cubic Ba3SnO(100) on a cubic RuS2(100) substrate
functional: r2SCAN+rVV10
minimum atom–atom distance between film and substrate: 3.02 Å
interface dipole: -1.88 eV

Im-3m Cr(100) on P31c Si3N4(10-10)
functional: r2SCAN+rVV10
minimum atom–atom distance between film and substrate: 2.08 Å
interface dipole: -0.17 eV

tetragonal ZrAl3(101) on a cubic InAs(110) substrate
functional: r2SCAN+rVV10
minimum atom–atom distance between film and substrate: 2.41 Å
interface dipole: 0.07 eV

α-Ga(111) on a rhombohedral GeTe(11-20) substrate
functional: r2SCAN+rVV10
minimum atom–atom distance between film and substrate: 2.68 Å
interface dipole: -0.19 eV